{"formula": "orthorhombic TiNiSi(100) surface", "sg": "#62", "case": "12.2-Å-thick slab", "xc": "DFT-r2SCAN", "WF [eV]": 4.8}
{"formula": "HfPtS2Se2", "sg": "#6", "xc": "optB88-vdW", "atomic volume [Å3/atom]": 22}
{"formula": "In2GaAl3As6", "sg": "#12", "xc": "r²SCAN+rVV10", "average DOS within approximately ±0.4 eV of the Fermi level [states/eV per atom]": 0.319}
{"formula": "Li6AgZn(10-10) surface", "sg": "#166", "case": "5.2-Å-thick slab", "xc": "DFT-PBEsol", "calculated band-gap energy [eV]": 0.0}
{"formula": "δ-TiN", "case": "S substituting for N, sublattice concentration 1/16", "xc": "DFT-PBEsol", "length of lattice vector a [angstrom]": 4.256, "⟨d⟩ from the doped site to its 6 NNs [angstrom]": 2.309, "volumetric strain based on volume per atom [%]": 3.727}
{"formula": "AlN", "case": "(110) thin film, ~11 Å thick, outermost Al replaced by Ga", "xc": "DFT-PBEsol", "mean NN distance [angstrom]": 1.871, "separation of the outermost nuclei along the surface normal [angstrom]": 9.375, "substituent–host nearest-neighbor distance in the film [angstrom]": 1.830}
{"formula": "ordered Zr0.5Ti0.5Si0.5Ge0.5(010) surface", "sg": "#11", "case": "7.4-Å-thick slab", "xc": "DFT-PBEsol", "surface energy per unit area [J/m^2]": 1.9}
{"formula": "Hf2ZrC3", "sg": "P-3m1", "case": "(10-10) surface, 11.3 Å film", "xc": "WC", "remark": "doubtful: it includes the strain energy of another functional's geometry", "surface energy per unit area [J/m^2]": 4.3}
{"formula": "Sn3PbSe3S", "sg": "#123", "xc": "DFT-PBEsol", "K_0 [GPa]": 58}
{"formula": "In3PSb2", "sg": "P3m1", "xc": "DFT-PBEsol", "average DOS within approximately ±0.2 eV of the Fermi level [states/eV per atom]": 0.056, "polycrystalline shear modulus in the Voigt-Reuss-Hill approximation [GPa]": 22.12, "Young's modulus E in the Hill approximation [GPa]": 57.54, "elastic stiffness constant C11 [GPa]": 80.52, "elastic stiffness constant C12 [GPa]": 33.52, "elastic stiffness constant C13 [GPa]": 28.53}
{"formula": "In2ScGaZn2O8", "sg": "#6", "xc": "DFT-PBEsol", "average distance from Ga to its 5 nearest neighbors [angstrom]": 1.933, "average distance from Sc to its 5 nearest neighbors [angstrom]": 2.020}
{"formula": "Na2AgBi3S6", "sg": "#2", "case": "Zn substituting for Bi (site 2 of 2), sublattice concentration 1/6", "xc": "DFT-PBE", "length of lattice vector a [angstrom]": 3.950, "b lattice parameter [angstrom]": 7.165, "c-axis length [angstrom]": 10.51, "⟨d⟩ from the doped site to its 6 NNs [angstrom]": 2.654, "volumetric strain based on volume per atom [%]": -3.364}